DFT results

In2GaAs2Sb in Cm, (010) surface, 8.6 Å film
functional: PBEsol
IP: 4.77 eV

NaLuO2 in I41/amd, (001) surface, 10.1 Å film
functional: PBE0@PBE
IP: 6.14 eV

ordered ZnSe0.5Te0.5(11-20) slab in R3m, 6.3 Å slab
functional: PW91
IP: 5.51 eV

PbCdSe2(100) slab in Pmn2_1, 4.0 Å slab
functional: PBE
IP: 5.15 eV